Computed values

According to HSE06, the hydrogen-hafnium pair (H_i–Hf_Al) in theta-aluminum oxide (charge -1, spin 1/2, on the Al site with 6 O at a mean 1.93 Å, about Cs symmetry, nucleus: O with 2 Al at 1.75 Å and 1 Hf at 2.16 Å, 2.16 Å from the atom with the most spin) has a p-orbital spin population in the atom's PAW sphere of 0.009 electrons.
At the HSE06 level, the hydrogen-magnesium pair (H_i–Mg_Hf) in ferroelectric orthorhombic hafnia (charge 0, spin 1/2, about C1 symmetry, nucleus: O with 3 Hf at 2.05 to 2.15 Å, 2.76 Å from the atom with the most spin) (remark: this charge is never the stable one; the electron may be partly the host's own) shows a p-orbital spin population in the atom's PAW sphere of 0.022 electrons.
At the HSE06 level, the zinc-aluminum pair (ZnGa–AlGa) in monoclinic gallium(III) oxide (charge 0, spin 1/2, on the Ga site with 4 O at a mean 1.84 Å and the Ga site with 6 O at a mean 2.00 Å, about C1 symmetry, nucleus: O with 3 Ga at 1.86 to 2.00 Å, 2.45 Å from the atom with the most spin) shows a p-orbital spin population in the atom's PAW sphere of 0.170 electrons.
At the HSE06 level, N on O's site next to Si on La's site in hexagonal La2O3 in P-3m1 (charge +3, spin 1/2, on the O site with 4 La at a mean 2.39 Å, about C1 symmetry, nucleus: O with 1 Si at 1.64 Å and 3 La at 2.43 to 2.59 Å, 2.75 Å from the atom with the most spin) shows a p-orbital spin population in the atom's PAW sphere of 0.012 electrons.
According to HSE06, a substitutional titanium impurity at the hafnium site (TiHf) in tetragonal hafnium orthosilicate in I4_1/amd (charge +1, spin 1/2, about C1 symmetry, nucleus: O with 1 Si at 1.65 Å, 1 Ti at 2.08 Å and 1 Hf at 2.32 Å, 2.63 Å from the atom with the most spin) has a p-orbital spin population in the atom's PAW sphere of 0.021 electrons.